Computed values

HSE06 hybrid DFT predicts that CsRbAl6Ge2Sb4 [Pm] has a ΔH$_{f}$ of -0.3 eV atom⁻¹. HSEsol predicts that Cd2ZnAlSi2As5Se [P1] has a ΔH$_{f}$ of -0.3 eV atom⁻¹. DFT (PBEsol) gives SrLa$_{2}$B$_{15}$H$_{2}$ [No. 139] a ΔH$_{f}$ of -0.5 eV atom⁻¹. r2SCAN meta-GGA gives V$_{3}$Zn$_{2}$N [No. 213] a ΔH$_{f}$ of -0.6 eV atom⁻¹. r2SCAN meta-GGA predicts that LaSmTa$_{2}$O$_{8}$ [No. 4] has a ΔH$_{f}$ of -3.5 eV atom⁻¹. r2SCAN meta-GGA gives AlGe3O8 [Immm] a ΔH$_{f}$ of -2.0 eV atom⁻¹. r2SCAN meta-GGA gives wurtzite lithium fluoride [No. 186] a ΔH$_{f}$ of -3.1 eV atom⁻¹. When LiF (Fm-3m) is measured, the formation enthalpy is -147.45 kcal/mol (single crystal, 298.15 K). HSE06 hybrid DFT gives ZnInON [No. 156] a ΔH$_{f}$ of -0.7 eV atom⁻¹.